Simulation summary

When C_O in orthorhombic Hf₀.₅Zr₀.₅O₂ between TiN(111) electrodes with 5.6 extra O per nm² (1.4 Å from the electrode's outer plane at interface 2, at a site bonded to 3 Ti + 1 Zr, 6.3×10¹³ per cm²) is calculated with DFT-PBEsol (remark: one site in one model; not checked against measurements), the formation energy at the electrode's Fermi level (against graphite and O2 molecules) is 4.44 eV.
We ran rev-vdW-DF2 on solid Ti(C11H19O4)2(NMe2)2 (C11H19O4 has SMILES CC(C)(C)OC(=O)C=C([O-])OC(C)(C)C) (molecular crystal, space group P-1, 4 formula units per primitive cell) and found that its density is 1.165 g/cm³.
We ran RPBE ΔSCF on r²SCAN+rVV10 geometries on a surface Ti atom (bonded to 2 H and 8 Si, and to Si of the adsorbate; 0.1 Å above the adsorbate-free surface's top heavy atom) beside reacted trisilylamine (split into H8NSi3 (on Si and Ti) and H (on Si and Ti)) on clean C54-TiSi₂(001) (coverage 0.64 per nm²) (remark: its lab check passed, but had no case like this; the thin slab distorts; the surface is metastable, as it has a lower form; other products may be lower) and found that its core-level Ti 2p3/2 binding-energy shift (relative to the substrate's own line) is 0.61 eV.
When In in place of one Co atom 4.0 Å below the ferromagnetic Co(0001) surface is calculated with r²SCAN+rVV10 on rescaled rev-vdW-DF2 geometries (remark: the same calculation in rev-vdW-DF2 missed its lab check on pure metals), the substitution energy (In taken from gaseous InH3 minus 3/2 H2, Co returned to ferromagnetic solid Co) is -0.76 eV.
When Cl replacing Mo at the coincidence heterointerface of the tetragonal polymorph of MoSi₂, (110) face, and the N-terminated (111) face of TiN (most stable site, one solute atom per 0.71 nm², matched at 4:9 surface cells, rotated by 0.1°, TiN strained by 0.9% and 0.6%) is calculated with DFT-r2SCAN (remark: an idealized interface, with no sites tried inside the TiN), the shortest Cl-Si distance from the solute is 2.09 Å, the shortest Cl-Mo distance from the solute is 2.45 Å, the shortest Cl-N distance from the solute is 2.51 Å, the Bader charge of the Cl solute is -0.81 e and the Voronoi volume of the Cl solute is 15.7 Å³.
We ran DFT-r2SCAN on a Zn atom (bonded to 4 O and 1 H; to 4 O without the defect; 1.79 Å from the defect) at interstitial H (charge -1; as H on metal; nearest metals Zn at 1.6 Å, Zn at 1.8 Å, In at 2.7 Å, Zn at 3.2 Å and Zn at 3.6 Å) in non-crystalline InGaZnO₄ formed by cooling at 270 kelvin per picosecond (remark: such values missed their lab check; a learned potential made the glass; the structure isn't a minimum in HSE06; usually not the lowest form at this charge) and found that its quadrupole coupling C_Q of ⁶⁷Zn is 17.3 MHz and its field-gradient asymmetry η is 0.64.
When substitutional Fe on the Ti site in rutile TiO₂ (charge +1, spin 3/2, about C2v symmetry, nucleus: Fe with 6 O at 1.77 to 2.04 Å, part of the defect and with the most spin) is calculated with DFT-HSE06 (remark: transition-metal guests' couplings missed their lab check; this charge is never the stable one; the ground state is unsure; the orbital term is left out, and may be large), the isotropic ⁵⁷Fe hyperfine coupling a is -14.6 MHz and the axial ⁵⁷Fe hyperfine coupling b (A∥ = a + 2b) is -0.61 MHz.
When an F atom (bonded to Hf, and to Hf of the surface; one of 3 alike) of intact adsorbed HfF4 on amorphous HfO2 with 6.7 OH per nm² (coverage 0.84 per nm²) is calculated with PBEsol ΔSCF on r²SCAN+rVV10 geometries (remark: its lab check passed, but had no case like this; one small patch, and a learned potential made the glass), the core-level F 1s binding energy (from the vacuum level of the adsorbate-free surface, calibrated to one measured line) is 689.31 eV.